First-principles data

TiN (100), bare, tricarbonyl(trimethylenemethane)ruthenium adsorbed on a full inhibitor layer of (dimethylamino)dimethyl(octyl)silane (bound by SiMe2(nOct)(NMe2) → SiC12H28N* + ½ H2; 1.1 per nm²), less one molecule per cell,, 1.78 nm² supercell; optB88-vdW//r2SCAN+rVV10 (remark: not checked against measurements; its electronic state is in doubt); ΔE$_{ads}$ for the molecularly adsorbed state (negative = stable): -1.52 eV
bare Co(0001), (1,3-cyclohexadiene)(p-cymene)ruthenium adsorbed, 1.47 nm² cell; RPBE//r2SCAN+rVV10 (remark: not checked against measurements; a lower, reacted state exists); ΔE$_{ads}$ for the molecularly adsorbed state (negative = stable): 1.06 eV
clean copper (111) surface, (1-ethyl-1,4-cyclohexadiene)(ethylbenzene)ruthenium adsorbed on a full inhibitor layer of butanethiol (bound by BuSH → C4H9S* + ½ H2; 6.1 per nm²), 1.48 nm² supercell; r2SCAN+rVV10 (remark: not checked against measurements); ΔE$_{ads}$ for the molecularly adsorbed state (negative = stable): -0.58 eV
amorphous HfO$_2$ with 6.7 OH per 100 Å² of surface, tetrakis(dimethylamido)hafnium adsorbed on a full inhibitor layer of butyl(dimethylamino)dimethylsilane (bound by SiMe2(nBu)(NMe2) + H* → SiC6H15* + C2H7N; 2.5 per nm²), less one molecule per cell,, 1.19 nm² supercell; HSE06-D3(BJ)//r2SCAN+rVV10 (remark: not checked against measurements; includes a rearrangement of the surface; one patch of a glass that a learned potential made); ΔE$_{ads}$ for the molecularly adsorbed state (negative = stable): -0.65 eV
amorphous SiO$_2$ with 4.1 OH per 100 Å² of surface, bis(N,N'-diisopropylacetamidinato)manganese adsorbed, 1.45 nm² supercell; r2SCAN+rVV10 (remark: not checked against measurements; one patch of a glass that a learned potential made; the slab has a lower form); ΔE$_{ads}$ for the molecularly adsorbed state (negative = stable): -1.78 eV
clean ruthenium (0001) surface, bis(hexafluoroacetylacetonato)copper adsorbed on a full inhibitor layer of aniline (bound by aniline → C6H6N* + ½ H2; 1.9 per nm²), less one molecule per cell,, 1.57 nm² supercell; optB88-vdW//r2SCAN+rVV10 (remark: not checked against measurements); ΔE$_{ads}$ for the molecularly adsorbed state (negative = stable): -3.46 eV
clean tungsten (110) surface, H2 adsorbed on a full inhibitor layer of benzenethiol (bound by PhSH → C6H5S* + ½ H2; 2.0 per nm²), 1.48 nm² supercell; rev-vdW-DF2//r2SCAN+rVV10 (remark: r2SCAN+rVV10 missed its lab check on layers' densities and losses); ΔE$_{ads}$ for the molecularly adsorbed state (negative = stable): -0.06 eV
amorphous Al$_2$O$_3$ with 7.2 × 10¹⁴ F atoms/cm², HfCl4 adsorbed on a full inhibitor layer of (dimethylamino)trimethylsilane (bound by SiMe3(NMe2) → SiMe3(NMe2)*; 0.9 per nm²), 1.11 nm² supercell; r2SCAN+rVV10 (remark: not checked against measurements; includes a rearrangement of the surface; one patch of a glass that a learned potential made; the slab has a lower form); ΔE$_{ads}$ for the molecularly adsorbed state (negative = stable): -1.43 eV
amorphous Si$_3$N$_4$ functionalized with fluorine at 4.3 atoms/nm² and NH at 4.3 groups/nm², bis(ethylbenzene)molybdenum adsorbed, 1.16 nm² supercell; r2SCAN+rVV10 (remark: not checked against measurements; a structure isn't fully relaxed; crowded by its periodic images; one patch of a glass that a learned potential made; the slab has a lower form); ΔE$_{ads}$ for the molecularly adsorbed state (negative = stable): -0.94 eV
OH-covered wurtzite CoO(0001) (5.7 bridging OH/nm²) as a model for the native oxide on Co, bis(ethylcyclopentadienyl)ruthenium adsorbed on a full inhibitor layer of 3-hexyne (bound by hexyne + H* → C6H11*; 2.8 per nm²), 1.40 nm² supercell; HSE06-D3(BJ)//r2SCAN+rVV10 (remark: not checked against measurements); ΔE$_{ads}$ for the molecularly adsorbed state (negative = stable): -0.65 eV
Cu$_2$O(100) with 5.6 μ-OH/nm² (a copper native-oxide model) bearing the O-WCl$_4$* product of O-H* + WCl$_5$ → O-WCl$_4$* + HCl, H2 adsorbed, 1.43 nm² supercell; r2SCAN+rVV10 (remark: not checked against measurements); ΔE$_{ads}$ for the molecularly adsorbed state (negative = stable): -0.08 eV